Calculated properties

bare Ir(111) slab, surface Ir atom (bonded to 9 Ir, and to Mg of the adsorbate; level with the adsorbate-free surface's top heavy atom; one of 3 alike) beside reacted MgCp2 (split into C5H5Mg (on Ir) and C5H5 (on Ir)), θ = 0.98 nm⁻² by RPBE ΔSCF on r²SCAN+rVV10 geometries (remark: its lab check passed, but had no case like this; other products may be lower) -> Ir 4f7/2 core-level binding energy relative to E_F (calibrated against one experimental peak) 60.31 eV, XPS chemical shift of Ir 4f7/2 from the substrate component -0.50 eV
the reaction MoBr4* → MoBr3* + Br* on Si-terminated Mo3Si(110) precovered with 3.7 N(CH3)2 per nm², 1.35 nm² cell by harmonic transition-state theory on rev-vdW-DF2 (remark: this method missed its lab check on clean surfaces' barriers; the layer rearranges into a higher form than its reference, and a lower one may exist; the search may have missed a lower arrangement of the layer; may be too fast, as any rise to the separated fragments isn't counted) -> 200 °C forward rate constant, log10(k/s⁻¹) 9.8, 300 °C forward rate constant, log10(k/s⁻¹) 10.2, 400 °C forward rate constant, log10(k/s⁻¹) 10.5
hexagonal BN, B-site Mg complexed with a B-on-N antisite defect, at the measured lattice, charge +2, spin 1/2, about Cs symmetry, nucleus: N with 4 B at 1.53 to 1.62 Å, 1.62 Å from the atom with the most spin by DD-PBE0 on HSE06 geometries -> ¹⁴N isotropic hyperfine coupling constant 9.91 MHz, axial part b of the ¹⁴N hyperfine interaction (A∥ = a_iso + 2b) 1.67 MHz, ¹⁴N nuclear quadrupole coupling constant 0.95 MHz, integrated spin magnetization in the atom's Voronoi volume 0.028 electrons
α-quartz SiO₂ in P3₂21, Na at an interstitial site complexed with Si-site Mg, charge 0, spin 1/2, about C1 symmetry, nucleus: Mg with 4 O at 1.82 to 1.97 Å, part of the defect, 1.97 Å from the atom with the most spin by r²SCAN on HSE06 geometries -> integrated spin magnetization in the atom's Voronoi volume -0.008 electrons
*CH₃CH₂OH → *CH₃CH₂O + *H on CH₂CHCHCH₂*-precovered Mo(110), 1.8 CH₂CHCHCH₂* nm⁻², surface cell area 1.12 nm² by harmonic transition-state theory on optB88-vdW//rev-vdW-DF2 (remark: the same calculation in rev-vdW-DF2 missed its lab check on clean surfaces' barriers; the layer has a lower arrangement that the search missed) -> 200 °C forward rate constant, log10(k/s⁻¹) 11.7, 300 °C forward rate constant, log10(k/s⁻¹) 12.0, 400 °C forward rate constant, log10(k/s⁻¹) 12.3, 300 °C reverse rate constant per site at unit coverages, log10(k/s⁻¹) -3.5
wurtzite AlN in P63mc, Al on N's site, net spin 1 μB at charge -1 and 0 μB at charge -2 by HSE06 hybrid DFT -> (1−/2−) defect level above the top of the valence band 4.67 eV, (1−/2−) defect level below the bottom of the conduction band 0.93 eV
the third transition state in the aqueous cleavage of the Si-N bond of Si(OH)3-NHSi(NH2)3 (a cluster model of silicon nitride) by HF with H3O⁺, 3 further explicit waters, etchant at 1 mol/L, its parts already together, associative path; at this point: Si-N breaks by ωB97M-V/SMD//B3LYP-D4 -> Wiberg bond order between the central Si and the leaving N 0.23, IAO atomic charge at the Si centre 1.93 e, IAO partial charge of the leaving nitrogen atom -0.98 e
gaseous C2HF3, name: trifluoroethylene by binary-encounter-Bethe (BEB) theory on G0W0 levels//ωB97X-D3(BJ) (remark: not checked against measurements) -> total electron-impact ionization cross section at 100 eV 7.12 Å², total electron-impact ionization cross section at 200 eV 6.44 Å², total electron-impact ionization cross section at 500 eV 4.20 Å², total electron-impact ionization cross section at 1000 eV 2.67 Å²